[r²SCAN+rVV10] Sc4GeTe4 (C2/m): average Bader volume of Sc = 11.8 Å³, average Bader volume of Ge = 32.8 Å³, average Bader volume of Te = 39.7 Å³
[r²SCAN] Y6MgZn2 (Immm): absorption cross section per unit volume of a small sphere in water from 400 to 700 nm = 25 μm²/μm³, absorption cross section per unit volume of a small sphere in water from 700 to 1350 nm = 5.6 μm²/μm³
[r²SCAN] ZnInF6 (#148): spontaneous magnetization = 0.11 T, Fermi-level spin polarization = -100 %
[r²SCAN+rVV10] Na3PtSb2 (Immm): plasma frequency = 2.85 eV, Fermi-surface rms average of v_F = 5.42 ×10⁵ m/s, ρλ = 35.9 ×10⁻¹⁶ Ω m², ω_p,min = 1.25 eV, maximum plasma energy ħω_p = 4.08 eV, resistivity–mean free path product along the best axis = 21.3 ×10⁻¹⁶ Ω m²
[r²SCAN+U] Li2AcPuF8 (#82): total magnetic moment per atom = 0.4 Bohr magnetons per atom
[r²SCAN] Sc2MgHf (#123): shortest Sc–Hf bond length = 3.15 Å, shortest Sc–Mg bond length = 3.24 Å
[r²SCAN] Sc4RuCu2Al (#166): number of electrons in occupied 3d states per Sc atom = 1.9, occupied Sc 3d band centre relative to E_F = -1.93 eV, number of electrons in occupied 4d states per Ru atom = 7.6, occupied Ru 4d band centre relative to E_F = -2.09 eV, number of electrons in occupied 3d states per Cu atom = 9.7, occupied Cu 3d band centre relative to E_F = -3.25 eV
[r²SCAN] MgTi2Ir2CuAl2 (P-4m2): DOS at E_F = 0.51 per eV per atom